compound & space group & case & method & remark & result \\
\hline
barium cyanamide & R-3c & substitutional Al impurity at the C site (Al_{C}), 1 in 12 & DD-PBE0 & - & computed largest gap near EF 2.352 eV; total magnetic moment per cell 1 μ_B; maximum spin magnetic moment on a single atom 0.393 μ_B \\
Pb2SnSeTe2 & P3m1 & (11-20) facet, 8.9 Å film & HSE06 & - & ⟨dNN⟩ 2.917 Å; slab thickness between the outermost nuclei 6.972 Å; minimum interatomic distance 2.764 Å \\
Zr4RuRh & P4/mmm & - & optB88-vdW & - & DOS near EF (about ±0.2 eV) 0.793 states/eV per atom \\
La2CoZnBi & P4/mmm & neutral Bi on the Co site (Bi_{Co}), 30-atom cell & r2SCAN & - & DOS near EF (about ±0.4 eV) 0.367 states/eV per atom \\
nickel selenite & Pnma & - & BEEF-vdW & not the ground state & net magnetization 0.40 μB per atom \\
Ag5Al & Pmmn & Si substituting for Al, 1 in 4 & r2SCAN & - & DOS near EF (about ±0.4 eV) 0.277 states/eV per atom \\
Cr3WB4 & Pc & - & r2SCAN & - & average distance from Cr to its 7 nearest neighbors 2.219 Å; average distance from W to its 7 nearest neighbors 2.257 Å \\
SrFeN2 & Cmce & - & r2SCAN & - & computed band-gap energy 0.00 eV \\